| formula | symmetry | system | theory | remark | result |
|---|---|---|---|---|---|
| GeSi5C5Sn | P3m1 | - | HSE06 | - | DOS within ~0.4 eV of EF 0.093 states/eV per atom |
| cubic intermetallic CoMn | Pm3̄m | - | mBEEF | - | DOS within ~0.4 eV of EF 0.757 states/eV per atom; spin polarization P close to the Fermi level 63.32 %; highest spin moment of any atom 3.154 μ_B |
| tetragonal intermetallic V₈MoWAl₂ | I4/mmm | - | r2SCAN | - | DOS within ~0.4 eV of EF 0.915 states/eV per atom; highest Γ-point phonon frequency of the simulation cell 370.7 cm^-1; mixing energy relative to V₄MoAl and V₄WAl in the P4/mmm structure 1.067 meV per atom |
| tetragonal niobium vanadium fluoride NbVF₆ | I4/mmm | (001) biaxial strain, ε = +1.5% | PBEsol | - | DOS within ~0.4 eV of EF 0.508 states/eV per atom; highest Γ-point phonon frequency of the simulation cell 548.0 cm^-1; highest spin moment of any atom 2.019 μ_B; strain energy per atom 5.469 meV per atom; mean in-plane stress σ∥ (positive = tensile) 3.579 GPa |
| monoclinic intermetallic HfTi₅Mo₂Ga₄ | C2/m | (001) biaxial strain, ε = +1.6% | HSE06 | - | DOS within ~0.4 eV of EF 0.354 states/eV per atom; strain energy per atom 7.282 meV per atom; mean in-plane stress σ∥ (positive = tensile) 4.386 GPa |
| tetragonal intermetallic ZrCo₃Al₂ | P4/mmm | - | PBEsol | - | DOS within ~0.4 eV of EF 0.657 states/eV per atom; highest Γ-point phonon frequency of the simulation cell 379.7 cm^-1 |
| hexagonal tantalum molybdenum nitride TaMoN₂ | P6̄ | - | LDA | - | DOS within ~0.4 eV of EF 0.460 states/eV per atom |
| tetragonal intermetallic TiNb₂Ni₃ | P4/mmm | - | PBEsol | - | DOS within ~0.4 eV of EF 1.039 states/eV per atom; highest Γ-point phonon frequency of the simulation cell 314.5 cm^-1 |
| monoclinic intermetallic MnWPt₁₀ | C2/m | - | r²SCAN-L | not the ground state; doubtful | DOS within ~0.4 eV of EF 0.907 states/eV per atom |
| tetragonal intermetallic TiPt₄ | I4/m | - | PBEsol | - | DOS within ~0.4 eV of EF 1.104 states/eV per atom; VRH shear modulus G 95.28 GPa; Young's modulus E in the Hill approximation 255.0 GPa; elastic tensor component C11 385.4 GPa; elastic tensor component C12 186.2 GPa; elastic tensor component C13 217.4 GPa |
| orthorhombic intermetallic V₉Ti₂Re | Cmmm | (010) biaxial strain, ε = +2% | LDA | - | DOS within ~0.4 eV of EF 1.535 states/eV per atom |
| VHfWC3 | P-3m1 | - | r2SCAN | - | DOS within ~0.4 eV of EF 0.390 states/eV per atom |